First-principles data

crystal & space group & theory & density of states within about 0.4 eV of the Fermi level [states/eV per atom] \\
\hline
Br6IrLi2 & No. 148 & rev-vdW-DF2 & 0.659 \\